Task: estimate the TPSS result for cubic PtSbAs (space group #198).
Answer: calculated band gap 0.00 eV

Q: What does rMS-RPBEl give for a neutral F vacancy in a sheet of CuF3 (32-atom cell) (remark: doubtful)?
A: The E_vac − E_VBM is 8.65 eV.

Q: What does HSE06+D3(BJ) give for a Te_Cu^0 center in rhombohedral Cu2TeBr6 (space group #148) (36-atom supercell)?
A: The calculated widest band gap in the vicinity of the Fermi level is 1.413 eV and the calculated E_gap (HOMO-LUMO) is 0.000 eV.

Task: estimate the GGA-PBEsol result for a V_Ga^0 center (site 2 of 4) in monoclinic Ga4AlSb5 (space group #8) (30-atom supercell).
Answer: average outward movement of the atoms coordinating the defect site -0.341 Å and maximum change in position of a host atom 0.401 Å